We ran DFT (r2SCAN) on VFe₂ (#139) and found that its formation energy is -0.1 eV/atom. We ran r²SCAN+rVV10 on C₁₆H₁₃NO₆W (#2) and found that its field gradient Vzz (N) is -3.80 ×10²¹ V/m², its field gradient's asymmetry (N) is 0.32, its quadrupole coupling size (N) is 1.88 MHz, its highest NQR line (N) is 1.56 MHz, its field gradient Vzz (W) is 5.15 ×10²¹ V/m² and its field gradient's asymmetry (W) is 0.99. When Cs2RbPaF8 (I-4m2) is calculated with r²SCAN shifted to the HSE06 gap, the refractive index at long wavelengths is 1.50, the electronic permittivity is 2.24, the refractive index at 589 nm is 1.51, the birefringence at long wavelengths is 0.000, the birefringence at 589 nm is 0.000 and the Abbe number is 65. When LaNbPt₂Sn₂ (#31) is calculated with DFT (r2SCAN), the field gradient Vzz (La) is -5.58 ×10²¹ V/m², the field gradient's asymmetry (La) is 0.13, the quadrupole coupling size (La) is 27.8 MHz, the highest NQR line (La) is 5.94 MHz, the field gradient Vzz (Nb) is 2.44 ×10²¹ V/m² and the field gradient's asymmetry (Nb) is 0.00. When Mg₅Ag₂Ga₁₂ (#12) is calculated with DFT (r2SCAN), the states at the Fermi level per eV per atom of its element (Ag 4d) is 0.079, the states at the Fermi level per eV per atom of its element (Ga 4s) is 0.10 and the states at the Fermi level per eV per atom of its element (Ga 4p) is 0.30. When KTlZn2Cl8 (C2/m) is calculated with r²SCAN+rVV10, the nearest neighbours (Zn–Cl) is 2.17 Å, the nearest neighbours (Tl–Cl) is 2.58 Å and the nearest neighbours (K–Cl) is 3.17 Å. We ran DFT (r2SCAN) on MgIn2 (P2/m) and found that its colour CIELAB (L*) is 95, its colour CIELAB (a*) is 0.00, its colour CIELAB (b*) is 0.00 and its colour CIELAB (C*) is 0.00. When C₉H₁₄AgN₃O₅ (#2) is calculated with r²SCAN+rVV10 shifted to the HSE06 gap, the refractive index at long wavelengths is 1.77, the electronic permittivity is 3.15, the refractive index at 589 nm is 1.85, the birefringence at long wavelengths is 0.311, the birefringence at 589 nm is 0.397 and the onset of direct absorption at 1 per μm is 2.40 eV. When MnInCrO₄ (#74) is calculated with r²SCAN+U, the elastic constant (C44) is 77.1 GPa, the elastic constant (C55) is 69.0 GPa and the elastic constant (C66) is 43.3 GPa. We ran DFT (r2SCAN) on K₃HgPb₄ (#59) and found that its volume is 39 Å³/atom. We ran DFT (r2SCAN) on ordered Ba₀.₅Ca₀.₅Rh₂ (#216) and found that its mean Bader charge (Ba) is 1.07 e, its mean Bader charge (Ca) is 1.36 e and its mean Bader charge (Rh) is -0.61 e. When Zr₃NbSe₈ (#166) is calculated with hybrid DFT (HSE06), the sizes of the largest moments within atomic spheres (Nb) is 0.28 μB.